Calculated properties

1. Hf$_{2}$PdSi$_{2}$ (Immm): HSE06 (remark: without LO-TO splitting) top optical phonon 458 cm-1
2. Hg$_{2}$GeSiAs$_{4}$ (I-4), +1% [001] uniaxial strain: PET-OMat-S (machine-learned potential) (remark: without LO-TO splitting) top optical phonon 343 cm-1
3. In$_{7}$N$_{3}$Sb$_{4}$ (R3), at a pressure of 6 GPa: r2SCAN (remark: without LO-TO splitting) top optical phonon 541 cm-1
4. TiCo2Pt (P4/mmm), -2.25% biaxial strain in the (001) plane: SevenNet-l3i5 (machine-learned potential) (remark: without LO-TO splitting) top optical phonon 241 cm-1
5. GeSn$_{2}$Se$_{2}$Te (P3m1): PET-OMAD-S (machine-learned potential) (remark: without LO-TO splitting) top optical phonon 159 cm-1
6. GaGe$_{2}$Sb (I-42d): HSE06 (remark: without LO-TO splitting) top optical phonon 280 cm-1
7. MgAg$_{2}$SnS$_{4}$ (P-42m): r2SCAN (remark: without LO-TO splitting) top optical phonon 343 cm-1
8. A15 Ta$_{3}$Sn, -1.5% [111] uniaxial strain: PBEsol (remark: without LO-TO splitting) top optical phonon 191 cm-1